Relaxed structures from a DFT study of W(cyclo[CCHCHCHCHCH]) adsorbed on Si-terminated tetragonal WSi2(112) precovered with 14.5 Si per nm²

They can include metastable forms and reference structures, such as a clean host or a free molecule. Learned potentials proposed many of the starting structures, and made any amorphous part.

A slab (C6H5Si78W25), relaxed in rev-vdW-DF2 with the first 48 atoms held:
114
Lattice="12.8777 0 0 -3.2607 9.6582 0 0 0 27.5" pbc="T T F"
Si 3.079 3.092 6
Si 9.518 3.092 6
Si -0.154 6.311 6
Si 6.285 6.311 6
Si 3.051 9.531 6
Si 9.49 9.531 6
Si 5.51 2.3 6.67
Si 11.949 2.3 6.67
Si 2.276 5.519 6.67
Si 8.715 5.519 6.67
Si -0.957 8.739 6.67
Si 5.482 8.739 6.67
W 1.479 1.485 7.322
W 7.918 1.485 7.322
W 4.685 4.705 7.322
W 11.124 4.705 7.322
W 1.451 7.924 7.322
W 7.89 7.924 7.322
Si 3.887 0.671 7.973
Si 10.326 0.671 7.973
Si 0.654 3.89 7.973
Si 7.093 3.89 7.973
Si 3.86 7.109 7.973
Si 10.299 7.109 7.973
Si 3.085 3.098 8.643
Si 9.524 3.098 8.643
Si -0.148 6.317 8.643
Si 6.29 6.317 8.643
Si 3.057 9.537 8.643
Si 9.496 9.537 8.643
W 5.493 2.283 9.294
W 11.932 2.283 9.294
W 2.26 5.503 9.294
W 8.699 5.503 9.294
W -0.973 8.722 9.294
W 5.465 8.722 9.294
Si 1.462 1.468 9.946
Si 7.901 1.468 9.946
Si 4.668 4.688 9.946
Si 11.107 4.688 9.946
Si 1.435 7.907 9.946
Si 7.874 7.907 9.946
Si 3.893 0.676 10.616
Si 10.332 0.676 10.616
Si 0.66 3.896 10.616
Si 7.099 3.896 10.616
Si 3.866 7.115 10.616
Si 10.304 7.115 10.616
W 9.489 9.527 11.22
W 3.09 3.09 11.323
W 9.519 3.097 11.318
W -0.169 6.318 11.289
W 3.041 9.519 11.299
W 6.287 6.318 11.357
Si 5.518 2.264 11.89
Si 11.924 2.275 11.913
Si 2.255 5.502 11.918
Si 8.707 5.507 11.932
Si -1.027 8.745 11.92
Si 5.469 8.712 11.914
Si 1.438 1.445 12.586
Si 4.689 4.717 12.626
Si 11.124 4.685 12.607
Si 7.955 7.994 12.557
Si 7.919 1.469 12.694
Si 1.422 7.927 12.675
W 3.873 0.707 13.231
W 10.377 0.685 13.217
W 0.665 3.888 13.173
W 7.115 3.888 13.223
W 3.829 7.127 13.299
W 10.313 7.124 13.256
Si 2.962 3.072 13.946
Si -0.191 6.218 13.891
Si 2.995 9.521 13.921
Si 9.474 3.045 13.99
Si 6.318 6.264 13.993
Si -0.432 1.72 14.424
Si 5.373 2.565 14.473
Si -0.807 8.597 14.484
Si 5.335 9.068 14.459
Si 8.877 5.469 14.561
Si 2.095 5.697 14.576
Si 8.903 8.803 14.719
Si 2.665 1.242 15.55
Si -0.479 4.079 15.486
Si 4.704 5.931 15.669
Si 9.903 1.336 15.754
Si 7.447 3.398 15.78
Si -1.801 6.212 15.755
Si 4.851 0.355 15.938
Si 7.189 7.545 15.934
Si 3.47 7.881 16.051
Si 3.731 3.788 16.182
W 9.928 3.985 16.32
Si 0.558 0.443 16.414
Si 1.377 6.927 16.724
Si 1.51 4.614 16.828
Si 11.811 2.152 16.921
Si 7.69 5.437 16.917
Si -0.695 8.159 16.874
Si 5.507 9.05 16.887
Si 5.579 2.402 16.959
C 8.986 5.097 18.234
H 8.465 2.967 18.48
H 9.606 7.165 18.538
C 9.219 3.739 18.657
C 9.775 6.127 18.836
C 10.225 3.475 19.634
C 10.733 5.835 19.785
H 10.369 2.446 19.968
C 10.971 4.497 20.18
H -1.563 6.646 20.228
H -1.145 4.279 20.929

A slab (C6H5Si78W25), relaxed in rev-vdW-DF2 with the first 48 atoms held:
114
Lattice="12.8777 0 0 -3.2607 9.6582 0 0 0 27.5" pbc="T T F"
Si 3.079 3.092 6
Si 9.518 3.092 6
Si -0.154 6.311 6
Si 6.285 6.311 6
Si 3.051 9.531 6
Si 9.49 9.531 6
Si 5.51 2.3 6.67
Si 11.949 2.3 6.67
Si 2.276 5.519 6.67
Si 8.715 5.519 6.67
Si -0.957 8.739 6.67
Si 5.482 8.739 6.67
W 1.479 1.485 7.322
W 7.918 1.485 7.322
W 4.685 4.705 7.322
W 11.124 4.705 7.322
W 1.451 7.924 7.322
W 7.89 7.924 7.322
Si 3.887 0.671 7.973
Si 10.326 0.671 7.973
Si 0.654 3.89 7.973
Si 7.093 3.89 7.973
Si 3.86 7.109 7.973
Si 10.299 7.109 7.973
Si 3.085 3.098 8.643
Si 9.524 3.098 8.643
Si -0.148 6.317 8.643
Si 6.29 6.317 8.643
Si 3.057 9.537 8.643
Si 9.496 9.537 8.643
W 5.493 2.283 9.294
W 11.932 2.283 9.294
W 2.26 5.503 9.294
W 8.699 5.503 9.294
W -0.973 8.722 9.294
W 5.465 8.722 9.294
Si 1.462 1.468 9.946
Si 7.901 1.468 9.946
Si 4.668 4.688 9.946
Si 11.107 4.688 9.946
Si 1.435 7.907 9.946
Si 7.874 7.907 9.946
Si 3.893 0.676 10.616
Si 10.332 0.676 10.616
Si 0.66 3.896 10.616
Si 7.099 3.896 10.616
Si 3.866 7.115 10.616
Si 10.304 7.115 10.616
W 6.29 6.302 11.232
W 9.485 9.54 11.245
W 9.518 3.085 11.286
W -0.158 6.324 11.299
W 3.032 9.528 11.303
W 3.093 3.073 11.374
Si 5.495 2.268 11.943
Si 11.921 2.279 11.901
Si 2.268 5.5 11.923
Si 8.661 5.499 11.918
Si 5.493 8.675 11.906
Si -1.035 8.745 11.978
Si 7.931 7.95 12.486
Si 4.768 4.749 12.557
Si 11.076 4.743 12.559
Si 1.447 1.429 12.677
Si 7.926 1.445 12.663
Si 1.435 7.939 12.651
W 10.353 0.631 13.243
W 3.892 7.131 13.211
W 10.255 7.092 13.234
W 7.157 3.874 13.255
W 0.604 3.976 13.252
W 3.856 0.672 13.446
Si 9.564 3.01 13.87
Si 3.018 3.15 13.924
Si -0.206 6.329 13.865
Si 3.098 9.449 13.896
Si -0.403 1.613 14.333
Si 8.371 5.787 14.481
Si 5.799 5.883 14.539
Si 5.557 8.703 14.494
Si 5.871 2.134 14.61
Si 2.143 5.775 14.583
Si -0.95 8.567 14.647
Si 8.717 8.655 14.777
Si -1.328 4.022 15.059
Si 4.159 4.543 15.617
Si 10.521 6.075 15.722
Si 9.764 1.283 15.81
Si 2.655 1.574 15.808
Si 7.942 3.194 15.823
Si 1.147 3.646 15.834
Si 3.453 7.627 15.88
Si 1.685 9.476 15.877
Si 7.134 7.199 16.158
Si 0.594 0.36 16.297
Si 0.666 7.38 16.493
Si 11.944 2.236 16.755
Si 5.418 8.827 16.915
Si 6.293 1.561 17.011
Si 8.531 5.338 16.985
Si -1.55 7.92 17.015
W 2.314 5.57 17.097
Si 4.259 2.74 17.163
H 5.098 5.388 18.337
C 3.414 3.954 18.4
H 1.502 2.913 18.554
C 4.037 5.257 18.563
C 2.028 3.862 18.696
C 1.257 5.004 19.079
C 3.305 6.359 19.095
H 0.183 4.904 19.234
H 3.807 7.32 19.221
C 1.916 6.249 19.315
H 1.343 7.118 19.637

A slab (C6H5Si78W25), relaxed in rev-vdW-DF2 with the first 48 atoms held:
114
Lattice="12.8777 0 0 -3.2607 9.6582 0 0 0 27.5" pbc="T T F"
Si 3.079 3.092 6
Si 9.518 3.092 6
Si -0.154 6.311 6
Si 6.285 6.311 6
Si 3.051 9.531 6
Si 9.49 9.531 6
Si 5.51 2.3 6.67
Si 11.949 2.3 6.67
Si 2.276 5.519 6.67
Si 8.715 5.519 6.67
Si -0.957 8.739 6.67
Si 5.482 8.739 6.67
W 1.479 1.485 7.322
W 7.918 1.485 7.322
W 4.685 4.705 7.322
W 11.124 4.705 7.322
W 1.451 7.924 7.322
W 7.89 7.924 7.322
Si 3.887 0.671 7.973
Si 10.326 0.671 7.973
Si 0.654 3.89 7.973
Si 7.093 3.89 7.973
Si 3.86 7.109 7.973
Si 10.299 7.109 7.973
Si 3.085 3.098 8.643
Si 9.524 3.098 8.643
Si -0.148 6.317 8.643
Si 6.29 6.317 8.643
Si 3.057 9.537 8.643
Si 9.496 9.537 8.643
W 5.493 2.283 9.294
W 11.932 2.283 9.294
W 2.26 5.503 9.294
W 8.699 5.503 9.294
W -0.973 8.722 9.294
W 5.465 8.722 9.294
Si 1.462 1.468 9.946
Si 7.901 1.468 9.946
Si 4.668 4.688 9.946
Si 11.107 4.688 9.946
Si 1.435 7.907 9.946
Si 7.874 7.907 9.946
Si 3.893 0.676 10.616
Si 10.332 0.676 10.616
Si 0.66 3.896 10.616
Si 7.099 3.896 10.616
Si 3.866 7.115 10.616
Si 10.304 7.115 10.616
W 6.29 6.302 11.233
W 9.485 9.54 11.245
W 9.518 3.085 11.286
W -0.158 6.323 11.299
W 3.032 9.528 11.303
W 3.093 3.073 11.374
Si 5.495 2.267 11.943
Si 11.921 2.279 11.901
Si 2.268 5.5 11.923
Si 8.661 5.499 11.918
Si 5.493 8.674 11.906
Si -1.034 8.745 11.977
Si 7.931 7.95 12.486
Si 4.768 4.748 12.557
Si 11.076 4.742 12.558
Si 1.448 1.428 12.675
Si 7.925 1.445 12.663
Si 1.435 7.938 12.651
W 10.353 0.631 13.243
W 3.892 7.13 13.212
W 10.255 7.091 13.232
W 7.157 3.874 13.256
W 0.604 3.975 13.251
W 3.856 0.671 13.445
Si 9.565 3.01 13.87
Si 3.018 3.148 13.924
Si -0.207 6.329 13.867
Si 3.098 9.448 13.897
Si -0.402 1.61 14.331
Si 8.37 5.789 14.48
Si 5.799 5.885 14.539
Si 5.55 8.71 14.495
Si 5.87 2.135 14.61
Si 2.142 5.772 14.583
Si -0.955 8.569 14.646
Si 8.715 8.654 14.776
Si -1.329 4.023 15.058
Si 4.16 4.543 15.617
Si 10.52 6.074 15.72
Si 9.768 1.284 15.809
Si 2.661 1.572 15.809
Si 7.944 3.195 15.823
Si 1.145 3.64 15.829
Si 3.45 7.62 15.884
Si 1.683 9.472 15.876
Si 7.135 7.199 16.159
Si 0.597 0.357 16.295
Si 0.665 7.374 16.488
Si 11.951 2.237 16.754
Si 5.416 8.826 16.915
Si 6.299 1.555 17.009
Si 8.532 5.338 16.985
Si -1.549 7.917 17.015
W 2.308 5.56 17.096
Si 4.269 2.741 17.161
C 3.415 3.948 18.399
H 5.081 5.402 18.356
H 1.517 2.881 18.535
C 4.02 5.257 18.574
C 2.028 3.836 18.684
C 1.24 4.966 19.066
C 3.27 6.346 19.108
H 0.165 4.851 19.209
H 3.758 7.313 19.247
C 1.88 6.217 19.317
H 1.292 7.076 19.639

A slab (C6H5Si78W25), relaxed in rev-vdW-DF2 with the first 48 atoms held:
114
Lattice="12.8777 0 0 -3.2607 9.6582 0 0 0 27.5" pbc="T T F"
Si 3.079 3.092 6
Si 9.518 3.092 6
Si -0.154 6.311 6
Si 6.285 6.311 6
Si 3.051 9.531 6
Si 9.49 9.531 6
Si 5.51 2.3 6.67
Si 11.949 2.3 6.67
Si 2.276 5.519 6.67
Si 8.715 5.519 6.67
Si -0.957 8.739 6.67
Si 5.482 8.739 6.67
W 1.479 1.485 7.322
W 7.918 1.485 7.322
W 4.685 4.705 7.322
W 11.124 4.705 7.322
W 1.451 7.924 7.322
W 7.89 7.924 7.322
Si 3.887 0.671 7.973
Si 10.326 0.671 7.973
Si 0.654 3.89 7.973
Si 7.093 3.89 7.973
Si 3.86 7.109 7.973
Si 10.299 7.109 7.973
Si 3.085 3.098 8.643
Si 9.524 3.098 8.643
Si -0.148 6.317 8.643
Si 6.29 6.317 8.643
Si 3.057 9.537 8.643
Si 9.496 9.537 8.643
W 5.493 2.283 9.294
W 11.932 2.283 9.294
W 2.26 5.503 9.294
W 8.699 5.503 9.294
W -0.973 8.722 9.294
W 5.465 8.722 9.294
Si 1.462 1.468 9.946
Si 7.901 1.468 9.946
Si 4.668 4.688 9.946
Si 11.107 4.688 9.946
Si 1.435 7.907 9.946
Si 7.874 7.907 9.946
Si 3.893 0.676 10.616
Si 10.332 0.676 10.616
Si 0.66 3.896 10.616
Si 7.099 3.896 10.616
Si 3.866 7.115 10.616
Si 10.304 7.115 10.616
W 9.49 9.534 11.249
W 3.077 3.08 11.331
W 9.511 3.082 11.258
W -0.155 6.323 11.29
W 6.278 6.315 11.335
W 3.045 9.516 11.3
Si 5.508 2.262 11.898
Si 11.922 2.29 11.908
Si 2.255 5.498 11.908
Si 8.721 5.499 11.893
Si -1.031 8.744 11.948
Si 5.483 8.714 11.908
Si 1.441 1.46 12.629
Si 4.698 4.696 12.617
Si 7.951 7.992 12.557
Si 7.938 1.483 12.669
Si 11.105 4.691 12.662
Si 1.428 7.924 12.654
W 10.368 0.689 13.235
W 0.646 3.93 13.201
W 7.137 3.881 13.208
W 10.3 7.098 13.243
W 3.901 0.677 13.323
W 3.849 7.107 13.324
Si 9.586 3.137 13.839
Si -0.179 6.273 13.847
Si 3.029 9.531 13.845
Si 6.316 6.262 13.934
Si 3.02 3.166 13.993
Si -0.483 1.866 14.435
Si 5.417 2.59 14.501
Si 8.649 5.612 14.496
Si 5.334 9.092 14.459
Si 2.177 5.603 14.562
Si -0.821 8.542 14.557
Si 8.802 8.78 14.768
Si 2.598 1.529 15.701
Si -0.367 4.245 15.699
Si 4.617 0.337 15.816
Si 9.772 1.538 15.768
Si 7.888 3.293 15.761
Si 10.8 6.076 15.794
Si 4.973 5.866 15.87
Si 3.548 7.71 15.871
Si 7.179 7.282 16.127
Si 0.489 0.513 16.303
Si 3.925 3.704 16.518
Si 1.664 5.137 16.825
Si 5.441 9.212 16.837
Si 5.966 2.202 16.857
Si 11.785 2.264 16.941
Si 8.65 5.387 16.91
Si -1.22 8.089 16.862
Si 0.985 7.362 17.465
W 2.866 9.309 17.642
C 1.699 8.075 19.043
H 3.494 0.057 19.206
H 3.394 6.671 19.17
C 3.07 7.703 19.326
C 1.279 9.43 19.345
C 4.015 8.69 19.646
C 6.882 0.403 19.717
C 5.496 0.744 19.677
H 5.188 1.78 19.825
H 5.065 8.422 19.775
H 7.631 1.176 19.891

A slab (C6H5Si78W25), relaxed in rev-vdW-DF2 with the first 48 atoms held:
114
Lattice="12.8777 0 0 -3.2607 9.6582 0 0 0 27.5" pbc="T T F"
Si 3.079 3.092 6
Si 9.518 3.092 6
Si -0.154 6.311 6
Si 6.285 6.311 6
Si 3.051 9.531 6
Si 9.49 9.531 6
Si 5.51 2.3 6.67
Si 11.949 2.3 6.67
Si 2.276 5.519 6.67
Si 8.715 5.519 6.67
Si -0.957 8.739 6.67
Si 5.482 8.739 6.67
W 1.479 1.485 7.322
W 7.918 1.485 7.322
W 4.685 4.705 7.322
W 11.124 4.705 7.322
W 1.451 7.924 7.322
W 7.89 7.924 7.322
Si 3.887 0.671 7.973
Si 10.326 0.671 7.973
Si 0.654 3.89 7.973
Si 7.093 3.89 7.973
Si 3.86 7.109 7.973
Si 10.299 7.109 7.973
Si 3.085 3.098 8.643
Si 9.524 3.098 8.643
Si -0.148 6.317 8.643
Si 6.29 6.317 8.643
Si 3.057 9.537 8.643
Si 9.496 9.537 8.643
W 5.493 2.283 9.294
W 11.932 2.283 9.294
W 2.26 5.503 9.294
W 8.699 5.503 9.294
W -0.973 8.722 9.294
W 5.465 8.722 9.294
Si 1.462 1.468 9.946
Si 7.901 1.468 9.946
Si 4.668 4.688 9.946
Si 11.107 4.688 9.946
Si 1.435 7.907 9.946
Si 7.874 7.907 9.946
Si 3.893 0.676 10.616
Si 10.332 0.676 10.616
Si 0.66 3.896 10.616
Si 7.099 3.896 10.616
Si 3.866 7.115 10.616
Si 10.304 7.115 10.616
W 9.508 3.085 11.253
W -0.155 6.313 11.258
W 6.282 6.308 11.32
W 3.038 9.516 11.274
W 3.084 3.087 11.361
W 9.497 9.54 11.359
Si 5.516 2.252 11.89
Si 11.924 2.308 11.887
Si 2.287 5.511 11.903
Si 8.722 5.494 11.88
Si -0.986 8.735 11.916
Si 5.439 8.752 11.897
Si 4.705 4.7 12.626
Si 11.091 4.683 12.633
Si 7.898 7.918 12.632
Si 7.867 1.428 12.749
Si 1.435 1.495 12.655
Si 1.482 7.925 12.668
W 10.323 0.722 13.19
W 7.139 3.881 13.19
W 0.653 3.96 13.209
W 3.911 0.675 13.274
W 3.899 7.141 13.269
W 10.335 7.074 13.259
Si 9.554 3.121 13.826
Si -0.192 6.249 13.789
Si 6.308 6.207 13.99
Si 3.066 9.522 14.001
Si 2.896 3.038 14.051
Si 9.255 9.434 14.112
Si -0.671 8.506 14.433
Si 12.074 2.263 14.496
Si 5.466 2.469 14.471
Si 8.636 5.572 14.491
Si 2.119 5.811 14.52
Si 5.883 8.601 14.484
Si 2.273 1.123 15.578
Si 4.678 5.855 15.617
Si 9.533 1.34 15.736
Si 10.733 5.99 15.745
Si 7.671 3.116 15.75
Si -0.269 4.357 15.786
Si 4.502 0.411 15.98
Si 3.691 7.929 16.125
W -2.453 8.464 16.106
Si 3.666 3.769 16.237
Si 8.029 7.48 16.397
Si 0 1.078 16.509
Si 1.753 6.485 16.793
Si 0.085 8.158 16.839
Si 5.545 2.369 16.93
Si 8.67 5.142 16.892
Si 5.894 8.76 16.885
Si 11.25 2.654 16.975
Si 1.566 4.225 17.509
C -1.143 8.712 18.175
H -2.202 6.795 18.387
H 3.037 1.009 18.519
C -2.226 7.869 18.583
C 2.209 0.347 18.79
C 9.695 8.343 19.521
C 1.277 0.773 19.711
H 8.883 7.676 19.821
C -3.073 9.602 20.069
H 1.376 1.767 20.152
H 12.327 0.298 20.789

A slab (Si78W24), relaxed in rev-vdW-DF2 with the first 48 atoms held:
102
Lattice="12.8777 0 0 -3.2607 9.6582 0 0 0 27.5" pbc="T T F"
Si 3.079 3.092 6
Si 9.518 3.092 6
Si -0.154 6.311 6
Si 6.285 6.311 6
Si 3.051 9.531 6
Si 9.49 9.531 6
Si 5.51 2.3 6.67
Si 11.949 2.3 6.67
Si 2.276 5.519 6.67
Si 8.715 5.519 6.67
Si -0.957 8.739 6.67
Si 5.482 8.739 6.67
W 1.479 1.485 7.322
W 7.918 1.485 7.322
W 4.685 4.705 7.322
W 11.124 4.705 7.322
W 1.451 7.924 7.322
W 7.89 7.924 7.322
Si 3.887 0.671 7.973
Si 10.326 0.671 7.973
Si 0.654 3.89 7.973
Si 7.093 3.89 7.973
Si 3.86 7.109 7.973
Si 10.299 7.109 7.973
Si 3.085 3.098 8.643
Si 9.524 3.098 8.643
Si -0.148 6.317 8.643
Si 6.29 6.317 8.643
Si 3.057 9.537 8.643
Si 9.496 9.537 8.643
W 5.493 2.283 9.294
W 11.932 2.283 9.294
W 2.26 5.503 9.294
W 8.699 5.503 9.294
W -0.973 8.722 9.294
W 5.465 8.722 9.294
Si 1.462 1.468 9.946
Si 7.901 1.468 9.946
Si 4.668 4.688 9.946
Si 11.107 4.688 9.946
Si 1.435 7.907 9.946
Si 7.874 7.907 9.946
Si 3.893 0.676 10.616
Si 10.332 0.676 10.616
Si 0.66 3.896 10.616
Si 7.099 3.896 10.616
Si 3.866 7.115 10.616
Si 10.304 7.115 10.616
W 6.29 6.305 11.239
W 9.489 9.539 11.24
W 3.084 3.078 11.332
W 9.515 3.086 11.289
W -0.148 6.328 11.315
W 3.04 9.529 11.298
Si 5.508 2.279 11.946
Si 11.924 2.283 11.9
Si 8.663 5.492 11.923
Si 5.482 8.686 11.908
Si 2.26 5.494 11.963
Si -1.025 8.743 11.97
Si 7.932 7.947 12.48
Si 1.46 1.437 12.619
Si 4.749 4.746 12.557
Si 11.08 4.72 12.558
Si 1.458 7.944 12.62
Si 7.929 1.453 12.703
W 10.37 0.624 13.235
W 3.896 7.104 13.198
W 10.26 7.096 13.217
W 0.607 3.948 13.255
W 7.146 3.889 13.26
W 3.873 0.685 13.355
Si 9.579 3.007 13.903
Si 3.049 3.093 13.882
Si -0.27 6.27 13.894
Si 3.105 9.556 13.874
Si -0.408 1.647 14.344
Si 8.402 5.788 14.488
Si 5.821 5.889 14.53
Si 5.659 8.648 14.486
Si -0.997 8.605 14.594
Si 5.62 2.396 14.718
Si 2.245 5.841 14.791
Si 8.739 8.654 14.775
Si -1.264 3.98 15.128
Si 4.166 4.505 15.659
Si 10.583 6.079 15.713
Si 3.583 7.944 15.692
Si 9.831 1.274 15.782
Si 2.832 1.453 15.753
Si 7.958 3.197 15.784
Si 1.454 3.654 15.765
Si 1.637 9.474 15.796
Si 0.657 7.268 16.018
Si 0.602 0.462 16.235
Si 7.139 7.204 16.152
Si 6.566 1.413 16.892
Si 11.847 2.226 16.861
Si 4.518 2.655 17.039
Si 8.569 5.337 16.959
Si -1.396 7.905 17.026
Si 5.459 8.977 16.965
